Computed values

r2SCAN+rVV10 run on Na₃AuPb₄ in P4̄2m finished: magnetization M = 0.00 μB/atom
DFT (PBEsol) run on Li₂Co₃ in P4/nmm (remark: the magnetic order is undecided) finished: magnetization M = 0.00 μB/atom
DFT (r2SCAN) run on LiNd₂BiO₆ in P2₁/c (remark: 4f moments left out) finished: magnetization M = 0.00 μB/atom
hybrid DFT (HSE06) run on Mg3BeSe4 in P-43m finished: magnetization M = 0.00 μB/atom